Computed values

orthorhombic TaSe$_2$ (Fmm2, #42), +2% biaxial strain in the (010) plane / optB86b-vdW / electronic density of states near the Fermi level (within about 0.2 eV): 0.864 states/eV per atom / ⟨v$_F$⟩: 2.531 10⁵ m/s
orthorhombic Mg$_2$Au$_2$Ga (Immm, #71), +1% biaxial strain in the (010) plane / mBEEF / electronic density of states near the Fermi level (within about 0.2 eV): 0.280 states/eV per atom / strain energy: 1.206 meV/atom / average in-plane stress (tensile positive): 1.161 GPa
HfV2NiSi4 (Pm) / LAK / electronic density of states near the Fermi level (within about 0.2 eV): 0.544 states/eV per atom
orthorhombic NbV$_2$Sb (Ama2, #40) / HSE06 / electronic density of states near the Fermi level (within about 0.2 eV): 0.272 states/eV per atom
Co3AlNi4 (P2/m), on the lattice of Co3CuNi4 / PBEsol / electronic density of states near the Fermi level (within about 0.2 eV): 1.181 states/eV per atom / spin polarization around the Fermi energy: -66.54 % / maximum site-projected spin moment: 1.437 μ_B
hexagonal ZrTiSi (P-62m, #189) / PBEsol / electronic density of states near the Fermi level (within about 0.2 eV): 0.672 states/eV per atom / polycrystalline shear modulus in the Voigt-Reuss-Hill approximation: 88.31 GPa / Young's modulus (Voigt–Reuss–Hill average): 220.6 GPa / elastic constant C$_{11}$: 266.2 GPa / elastic constant C$_{12}$: 76.79 GPa / elastic constant C$_{13}$: 108.7 GPa
tetragonal Ti$_5$W$_4$Al (P4/mmm, #123) / LDA / electronic density of states near the Fermi level (within about 0.2 eV): 1.240 states/eV per atom
TaTiSe4 (P-3m1) / r2SCAN+D3(BJ) / electronic density of states near the Fermi level (within about 0.2 eV): 0.431 states/eV per atom
hexagonal Mn$_2$N (P6$_3$/mmc, #194) / revTPSS / electronic density of states near the Fermi level (within about 0.2 eV): 0.873 states/eV per atom
rhombohedral Ti$_2$Te$_3$ (R-3, #148), -1.5% biaxial strain in the (10-10) plane / HSE06 / electronic density of states near the Fermi level (within about 0.2 eV): 0.437 states/eV per atom / strain energy: 4.229 meV/atom / average in-plane stress (tensile positive): -1.877 GPa
tetragonal NiIr$_2$Ge$_2$ (P4/mbm, #127), at 5 GPa / LDA / electronic density of states near the Fermi level (within about 0.2 eV): 0.497 states/eV per atom
tetragonal CeCoNiBi$_2$ (P4/nmm, #129) / PBEsol / electronic density of states near the Fermi level (within about 0.2 eV): 2.250 states/eV per atom / spin polarization around the Fermi energy: 61.62 % / maximum site-projected spin moment: 0.406 μ_B
CuSnSb2 (I-42d) / HSE06 / electronic density of states near the Fermi level (within about 0.2 eV): 0.464 states/eV per atom
PtCu3 (Pm-3m), -1% biaxial strain in the (110) plane / TM / electronic density of states near the Fermi level (within about 0.2 eV): 0.472 states/eV per atom
cubic Pt$_7$Al (Fm-3m, #225), +3% uniaxial strain along [111], other dimensions held / HSE06 (remark: doubtful: the average over energy may be far from the value at the Fermi level itself, and can even change the other way) / electronic density of states near the Fermi level (within about 0.2 eV): 0.838 states/eV per atom
tetragonal Zr$_3$Pd$_5$ (P4/mmm, #123), +1.5% uniaxial strain along [110] / PBEsol / electronic density of states near the Fermi level (within about 0.2 eV): 0.536 states/eV per atom / strain energy: 2.574 meV/atom / uniaxial stress (tension positive): 3.231 GPa
tetragonal Pt$_3$Ni (P4/mmm, #123), +1.6% uniaxial strain along [001], other dimensions held / r2SCAN / electronic density of states near the Fermi level (within about 0.2 eV): 0.817 states/eV per atom / ⟨v$_F$⟩: 4.896 10⁵ m/s / spin polarization around the Fermi energy: -31.46 % / maximum site-projected spin moment: 1.079 μ_B / strain energy: 3.595 meV/atom / uniaxial stress (tension positive): 5.014 GPa
tetragonal YAg$_2$Ga$_2$ (I4/mmm, #139), on the lattice of YAg2Al2 / PBEsol / electronic density of states near the Fermi level (within about 0.2 eV): 0.480 states/eV per atom
cubic TaNb$_3$B$_4$ (Pm-3m, #221), +1.6% uniaxial strain along [110], other dimensions held / r2SCAN+D3(BJ) / electronic density of states near the Fermi level (within about 0.2 eV): 0.211 states/eV per atom / strain energy: 4.296 meV/atom / uniaxial stress (tension positive): 7.006 GPa
hexagonal RbKHgSb (P6$_3$mc, #186) / HSE06 / electronic density of states near the Fermi level (within about 0.2 eV): 0.431 states/eV per atom
NbCo2Sn (Fm-3m) / LDA / electronic density of states near the Fermi level (within about 0.2 eV): 1.219 states/eV per atom / ⟨v$_F$⟩: 1.698 10⁵ m/s / spin polarization around the Fermi energy: -56.18 % / maximum site-projected spin moment: 0.652 μ_B
cubic YSb (Pm-3m, #221), on the lattice of LaSb / MS-PBEl / electronic density of states near the Fermi level (within about 0.2 eV): 0.755 states/eV per atom
monoclinic TaNb$_2$MoC$_4$ (Cm, #8), +1.8% shear strain between [100] and [010] / HSE06 / electronic density of states near the Fermi level (within about 0.2 eV): 0.190 states/eV per atom / strain energy: 3.039 meV/atom / stress in shear: 4.953 GPa
trigonal Sn$_6$SiC (P3m1, #156) / r2SCAN / electronic density of states near the Fermi level (within about 0.2 eV): 0.237 states/eV per atom
orthorhombic AgSn$_4$ (Ccce, #68) / v2-sregTM (remark: doubtful) / electronic density of states near the Fermi level (within about 0.2 eV): 0.469 states/eV per atom
hexagonal TaTi$_5$ (P6/mmm, #191) / HSE06 / electronic density of states near the Fermi level (within about 0.2 eV): 0.639 states/eV per atom
orthorhombic AgCu$_4$Mg$_3$Zn (Fmm2, #42) / HSE06 / electronic density of states near the Fermi level (within about 0.2 eV): 0.236 states/eV per atom
Sc3TaCo4 (P4/mmm), -2% biaxial strain in the (001) plane / r2SCAN / electronic density of states near the Fermi level (within about 0.2 eV): 0.707 states/eV per atom / strain energy: 7.956 meV/atom / average in-plane stress (tensile positive): -4.152 GPa
rhombohedral Y$_3$TiO$_6$ (R3, #146) / LDA / electronic density of states near the Fermi level (within about 0.2 eV): 0.537 states/eV per atom / spin polarization around the Fermi energy: 99.68 % / maximum site-projected spin moment: 0.865 μ_B
tetragonal Ni$_2$Ge (P4/nmm, #129), -1% biaxial strain in the (001) plane / r2SCAN (remark: doubtful: the average over energy may be far from the value at the Fermi level itself, and can even change the other way) / electronic density of states near the Fermi level (within about 0.2 eV): 0.255 states/eV per atom
tetragonal ZrHfCu (I4mm, #107) / optB86b-vdW / electronic density of states near the Fermi level (within about 0.2 eV): 0.563 states/eV per atom / ⟨v$_F$⟩: 3.869 10⁵ m/s
tetragonal Ba$_2$CoNaN (P4/mmm, #123) / PBEsol / electronic density of states near the Fermi level (within about 0.2 eV): 0.500 states/eV per atom / polycrystalline shear modulus in the Voigt-Reuss-Hill approximation: 25.11 GPa / Young's modulus (Voigt–Reuss–Hill average): 63.92 GPa / elastic constant C$_{11}$: 85.32 GPa / elastic constant C$_{12}$: 7.11 GPa / elastic constant C$_{13}$: 17.85 GPa